First-principles data

crystal, case, functional, remark, result
"(Na, Y) co-doped layered hexagonal ZnO with 4.17% Na and 4.17% Y on the cation sites, layers held flat", "zero stress, one Zn44Na2Y2O48 special quasirandom structure (SQS)", r2SCAN+rVV10, not checked against measurements, lattice parameter a 3.448 Å; lattice parameter c 4.471 Å
zinc blende AlN with Ca on 16.7% of the cation sites and Sn on 16.7% of the cation sites, "stress-free, one quasi-random Al32Ca8Sn8N48 cell", DFT (PBEsol), not checked against measurements, lattice parameter a 4.602 Å
perovskite-phase BaZrO3 with 2 neodymium substituted for barium and 1 barium vacancy for every 8 formula units, "lowest-total-energy arrangement found, relaxed lattice and positions, Pmm2, c ≥ b ≥ a in pseudocubic axes", r2SCAN+rVV10, not checked against measurements, lattice parameter a 4.141 Å; lattice parameter b 4.146 Å; c 4.153 Å; volume per f.u. 71.31 Å³; average M–X–M angle between connected octahedra 163.5 degrees
rock-salt-structured CaO with Ca-site Zn substitution (8 in 16 f.u.), "single quasirandom supercell with P1 symmetry at zero stress, pseudocubic axes a, b, c from shortest to longest", r2SCAN+rVV10, not checked against measurements, "lattice parameter a 4.511 Å; lattice parameter b 4.583 Å; c 4.596 Å; volume per f.u. 23.76 Å³; maximum absolute deviation of the lattice angles α, β, γ from 90° 0.2 degrees"